First-principles data

V_O near the orthorhombic Hf0.5Zr0.5O2(100)/amorphous SiO2 interface, 5.7 Å into the orthorhombic Hf0.5Zr0.5O2 from interface 2, at a site bonded to 2 Hf + 1 Zr, Fermi level at the VBM of orthorhombic Hf0.5Zr0.5O2, against O2 molecules / HISS (remark: one site in one model; not checked against measurements) / E_f (q = 0) 6.82 eV / E_f (q = -1) 12.64 eV / E_f (q = -2) 18.37 eV
oxygen vacancy in amorphous indium–gallium oxide (In:Ga atomic ratio 1:1), sample average, E_F set to the CBM, μ = ½E(O2) / DD-PBE0 (remark: a learned potential made the glass; not checked against measurements) / formation energy at the most stable site in charge state +2 2.73 eV / formation energy at the most stable site in charge state 0 2.46 eV
a-Al2O3 (7.2 OH/nm²), H2 adsorbed on a full inhibitor layer of (diethylamino)trimethylsilane (bound by SiMe3(NEt2) + H* → SiC3H9* + C4H11N; 2.7 per nm²), supercell area 1.11 nm², p_gas = 10 Pa / transition-state theory on HSE06-D3(BJ)//r2SCAN+rVV10 (remark: r2SCAN+rVV10 missed its lab check on layers' densities and losses; one patch of a glass that a learned potential made; the slab has a lower form) / log10 of the equilibrium fractional coverage by the intact molecule at 250 °C, ignoring reactions -7.8
[Hf(C2O4)(OH)4]2− in water, distorted octahedral, singlet, ligand bound by 2 carboxyl O; ligand, in any protonation state: oxalate / ωB97M-V/SMD//B3LYP-D4 with no outer waters / IAO partial charge of Hf 1.67 e / intrinsic atomic orbital charge on the oxalate ligand -1.51 e / IAO charge per coordinated OH group (avg.) -0.54 e / maximum hydrogen IAO charge 0.391 e
Si(100)-(2×1), with one H on each dimer atom, Hf atom (in Br3Hf; bonded to 3 Br, and to Si of the surface) of the adsorbed product of the step Si-H* + HfBr4 → Si-HfBr3* + HBr, coverage 0.85 per nm² / HSE06 ΔSCF on r2SCAN+rVV10 geometries (remark: not checked against measurements; the product may have lower forms; less sure, as electrons probably drifted into a level that the hole pulls down; less sure for a transition metal in a compound) / shift in Hf 4f7/2 core ionisation energy relative to hafnium attached to 4 Br in HfBr4 gas -2.30 eV
GaInO4Zn (P2/m, monoclinic), Hg incorporated on the Ga sublattice (HgGa), ordered cation arrangement, net magnetization 1 μB (q = 0), 0 μB (q = -1) / DD-r2SCAN / E(0/1−) - E_VBM 1.65 eV / E_CBM - E(0/1−) 2.43 eV
a-In-Ga-O (cation ratio In:Ga = 3:1), O atom (neighbours Ga at 1.82 Å (which has 4 O), In at 2.06 Å (5 O), In at 2.22 Å (6 O)), quenched sample no. 4, free of defects, convolved with a 1 eV broadening function, energies calibrated on the observed peak of ZnO / r2SCAN with a full core hole (remark: such values missed their lab check; a learned potential made the glass) / energy position of peak 5 of 5 in the O K-edge X-ray absorption near-edge structure 544.8 eV
β-N4Si3, C-vacancy pair (CSi–VN), charge +1, on the N site with 3 Si at 1.73 Å, atom: C with 3 N at 1.38 to 1.40 Å, part of the defect / PBEsol ΔSCF on r2SCAN geometries (remark: such values missed their lab check; less sure, as charge may have moved towards the hole) / C 1s core-level binding energy shift relative to substitutional C on the Si site in charge state 0 -0.21 eV